Formula	System	Method	Remark	d_min(O–Ir), adsorbate O to surface Ir [angstrom]	Length of the longest O-O bond within the adsorbed species [angstrom]
O3 adsorbed on Ir(111) precovered with 1.9 acac per nm²	1.61 nm² cell, acac: acetylacetonate	rev-vdW-DF2	an adsorbed state may be short-lived; it may split as it lands	1.99	1.46